DFT results

Crystal	Space group	Method	Result
Ag3Nb4O12	R-3	r2SCAN	heat of formation -2.1 eV per atom
Mg2CdZn2Te5	I-4m2	r2SCAN	ε_∞ (r2SCAN) 6.47